Computed values

PBE run on TiPt3Si4 (titanium platinum silicide) (Pm, no. 6), As substituting for Si (site 1 of 4), substituted fraction x = 1/16 finished: ΔE_sub = 0.4 eV
PET-OMat-S (machine-learned potential) run on ordered Ga0.5Al0.5P (P-4m2, no. 115), neutral P-site vacancy, supercell size: 32 atoms, reference: pure elements finished: defect formation enthalpy ΔHf = 3.5 eV